Calculated properties

PBEsol run on hydroxylated monoclinic HfO2(-111), with 2.3 terminal OH and 2.3 bridging OH per nm², band of the Hf-O stretch of OH bonded to Hf (mixed with the torsion of OH bonded to Hf; one mode per cell) at the reacting site before the step O-H* + InMe3 → O-InMe2* + CH4, 1.3 nm² cell (remark: not checked against measurements) finished: infrared intensity I⊥ (per cell, field perpendicular to the surface plane) = 29 km/mol
PBEsol run on α-cristobalite SiO2(101) with 4.9 single silanols per nm², band of the O-H stretch of weakly hydrogen-bonded OH bonded to Si (one mode per cell) at the reacting site after the step O-H* + SiMe3(NEt2) → O-SiMe2(NEt2)* + CH4, 1.6 nm² cell (remark: not checked against measurements; the product may have lower forms; rough, from few k-points) finished: in-plane IR intensity per cell (x + y) = 440 km/mol
PBEsol run on InGaZnO4 (amorphous, surface OH: 6.9 nm⁻²), band of the O-H stretch of OH bonded to Ga and In (one mode per cell) at the reacting site after the step O-H* + O-HfCl3* → (O)2HfCl2* + HCl (earlier: HfCl4 binds at O-H and loses Cl as HCl), cell covering 1.2 square nanometres (remark: not checked against measurements; one small patch, and a learned potential made the glass; the product may have lower forms; rough, from few k-points) finished: in-plane IR intensity per cell (x + y) = 10 km/mol
rev-vdW-DF2 run on Ir(111) (clean), band of the C-H stretch of CH3 bonded to N (the highest in wavenumber of 3 such; 2 modes per cell) at the reacting site before the step NMe2* + H* → HNMe2 (earlier: HNMe2 dissociates at a bond to H), cell covering 1.0 square nanometres (remark: not checked against measurements) finished: infrared intensity I⊥ (per cell, field perpendicular to the surface plane) = 33 km/mol
PBEsol run on β-Si3N4(0001) covered with NH2 (6.0 nm⁻²) and NH (6.0 nm⁻²), band of the bend of SiH bonded to two Cl and N (mixed with the bend of NH bonded to two Si; the higher in wavenumber of 2 such; one mode per cell) at the reacting site after the step N-H* + SiHCl3 → N-SiHCl2* + HCl, cell covering 1.5 square nanometres (remark: not checked against measurements; the product may have lower forms) finished: infrared intensity I⊥ (per cell, field perpendicular to the surface plane) = 38 km/mol
rev-vdW-DF2 run on Ge(111) with a full monolayer of H in on-top sites, band of the rock of CH3 bonded to Si (mixed with the antisymmetric Si-C stretch of CH3 bonded to Si; the 2nd highest in wavenumber of 3 such; 2 modes per cell) at the reacting site after the step Ge-H* + SiMe3(NMe2) → Ge-SiMe3* + HNMe2, cell covering 1.2 square nanometres (remark: not checked against measurements; the product may have lower forms) finished: infrared intensity I⊥ (per cell, field perpendicular to the surface plane) = 0.0 km/mol
rev-vdW-DF2 run on bare Ru(0001), band of the symmetric stretch of H bonded to Ru and Si (mixed with the antisymmetric stretch of H bonded to Ru and Si; 2 modes per cell) at the reacting site after the step SiH3(NiPr2) → SiH3* + NiPr2*, 1.0 nm² cell (remark: not checked against measurements; the product may have lower forms) finished: infrared intensity I⊥ (per cell, field perpendicular to the surface plane) = 9.2 km/mol
rev-vdW-DF2 run on clean Si0.5Ge0.5(001)-2×1, band of the bend of SiH bonded to two Ge and Si (2 modes per cell) at the reacting site after the step Si2H6(g) → Si2H5* + H* (at the two atoms of one dimer (bare Si and bare Si)), 2.5 nm² cell (remark: not checked against measurements; the product may have lower forms) finished: infrared intensity I⊥ (per cell, field perpendicular to the surface plane) = 0.2 km/mol
PBEsol run on (0001)-oriented α-Al2O3 with a bare surface, band of the C-H stretch of CH3 bonded to N (the lower in wavenumber of 2 such; 4 modes per cell) at the reacting site after the step SiMe2(NMe2)2 → SiMe2(NMe2)* + NMe2*, cell covering 1.4 square nanometres (remark: not checked against measurements; other bonds also changed, which the equation doesn't show; the product may have lower forms) finished: infrared intensity I⊥ (per cell, field perpendicular to the surface plane) = 110 km/mol
r²SCAN+rVV10 run on Mo(110) (clean), band of the C-H stretch of CH bonded to two C and Ru (5 modes per cell) at the reacting site after the step RuCp2 → Ru(C5H5)* + C5H5*, cell covering 1.1 square nanometres (remark: not checked against measurements; the product may have lower forms) finished: infrared intensity I⊥ (per cell, field perpendicular to the surface plane) = 2.3 km/mol
r²SCAN+rVV10 run on otherwise H-covered Si(001)-2×1, band of the rock of SiH3 bonded to Si (mixed with the motion of the slab's own bonds; 4 modes per cell) at the reacting site after the step Si2H6(g) → SiH3* + SiH3* (at the two atoms of one dimer (bare Si and bare Si)), 2.4 nm² cell (remark: not checked against measurements; the product may have lower forms) finished: infrared intensity I⊥ (per cell, field perpendicular to the surface plane) = 0.9 km/mol
rev-vdW-DF2 run on AlN(0001) with NH2 and NH3 coadsorbed in a 3:1 ratio and occupying all top-layer Al sites, band of the wag of NH2 bonded to Al (mixed with the rock of NH2 bonded to Al; the 2nd highest in wavenumber of 4 such; 2 modes per cell), cell covering 1.0 square nanometres (remark: not checked against measurements; the slab has an unscreened polarization field) finished: infrared intensity I⊥ (per cell, field perpendicular to the surface plane) = 0.0 km/mol